monoclinic hafnium oxide in P21/c, monoclinic, Nb_Hf, charge 0, spin 1/2, about C1 symmetry / DD-PBE0 on HSE06 geometries / sum of Hf atomic spin populations 0.04 electrons / sum of Nb atomic spin populations 0.77 electrons / sum of O atomic spin populations 0.19 electrons